Calculated properties

DFT-r2SCAN gives Sr3Cu2O5(010) surface [Immm, no. 71] (7.8 Å thick film) a conduction band minimum below the vacuum level of 3.55 eV.

r²SCAN+rVV10 predicts that Rb2LiCrI6(10-10) surface [P-3m1, no. 164] (13.6 Å thick film) has a conduction band minimum below the vacuum level of 4.07 eV.

DFT-HSE06 gives the (010) surface of SrCaZnP2 [Cmc21] (8.0 Å film) a conduction band minimum below the vacuum level of 1.61 eV.

PBE0@PBE predicts that an ultrathin sheet of SnSSe [P6_3mc, no. 186] (1L) (remark: doubtful) has a conduction band minimum below the vacuum level of 4.82 eV.

DFT-HSE06 predicts that the (110) surface of Sr2ZnPAs [Cmc21] (4.1 Å film) has a conduction band minimum below the vacuum level of 1.90 eV.

WC predicts that the (100) surface of K2HOCl [P21/m] (12.1 Å film) has a conduction band minimum below the vacuum level of 0.40 eV.

DFT-HSE06 gives YPo(10-10) surface [Fm-3m, no. 225] (5.1 Å thick film) a conduction band minimum below the vacuum level of 3.08 eV.

DFT (LDA) gives an ultrathin sheet of In3Ga3S2Te4 [Cm, no. 8] (1L) a conduction band minimum below the vacuum level of 4.14 eV.

DFT-r2SCAN predicts that Ra2TlTaO6(110) surface [Fm-3m, no. 225] (6.0 Å thick film) has a conduction band minimum below the vacuum level of 4.88 eV.

r²SCAN+D3(BJ) predicts that the (010) surface of Cu2V2O7 [Fdd2] (15.2 Å film) (remark: not the ground state) has a conduction band minimum below the vacuum level of 6.24 eV.

DFT-PBEsol gives SrBiO2Br(010) surface [P2_1/m, no. 11] (8.5 Å thick film) a conduction band minimum below the vacuum level of 2.43 eV.

SG4 gives Zn2CdTe3(100) surface [Cmc2_1, no. 36] (6.6 Å thick film) a conduction band minimum below the vacuum level of 3.30 eV.

DFT-HSE06 predicts that ScSH(11-20) surface [P-6m2, no. 187] (8.7 Å thick film) has a conduction band minimum below the vacuum level of 3.30 eV.

DFT-PBEsol gives Zn6Se5Te(10-10) surface [P31m, no. 157] (12.1 Å thick film) a conduction band minimum below the vacuum level of 3.79 eV.

DFT-r2SCAN gives In2BP3(100) surface [I-4m2, no. 119] (3.7 Å thick film) a conduction band minimum below the vacuum level of 4.01 eV.

DFT-HSE06 gives thorium nitride chloride(101) surface [P4/nmm, no. 129] (10.5 Å thick film) a conduction band minimum below the vacuum level of 1.90 eV.

r²SCAN+D3(BJ) gives an ultrathin sheet of ScClI2 [C2/m, no. 12] (1L) a conduction band minimum below the vacuum level of 4.08 eV.

DFT-HSE06 predicts that the (010) surface of GaAlNSb [Cc] (3.7 Å film) has a conduction band minimum below the vacuum level of 3.37 eV.

DFT-HSE06 gives lithium chloride(110) surface [F-43m, no. 216] (3.8 Å thick film) a conduction band minimum below the vacuum level of 1.50 eV.

DFT-PBEsol gives the (10-10) surface of Li2ZrF6 [P-31m] (12.9 Å film) a conduction band minimum below the vacuum level of 1.98 eV.

HISS+SOC predicts that CaBiO2I(100) surface [I4mm, no. 107] (8.0 Å thick film) has a conduction band minimum below the vacuum level of 3.17 eV.

vdW-DF predicts that the (100) surface of Pb4CdTe5 [C2/m] (15.4 Å film) has a conduction band minimum below the vacuum level of 3.77 eV.

DFT-PBEsol gives lunar caustic(001) surface [P2_12_12, no. 18] (5.1 Å thick film) a conduction band minimum below the vacuum level of 4.26 eV.

HSE12 gives the (100) surface of HfTiS4 [P21] (17.4 Å film) a conduction band minimum below the vacuum level of 5.26 eV.